First-principles data

| Crystal | Case | Functional | Remark | Result |
|---|---|---|---|---|
| 3L WSe₂ (AbA/BcB/CbC) | bottom-up stacking notation, uppercase anions | r2SCAN+rVV10 | - | spacing between the facing atomic planes of layers 1 and 2 (from the bottom) 3.279 Å; spacing between the facing atomic planes of layers 2 and 3 (from the bottom) 3.264 Å |
| 4 ML WS₂ with layer sequence (AbA)(BcB)(CaC)(BcB) | bottom-up stacking notation, uppercase anions | rev-vdW-DF2 | not checked against measurements | spacing between the facing atomic planes of layers 1 and 2 (from the bottom) 3.051 Å; spacing between the facing atomic planes of layers 2 and 3 (from the bottom) 3.050 Å; spacing between the facing atomic planes of layers 3 and 4 (from the bottom) 3.051 Å |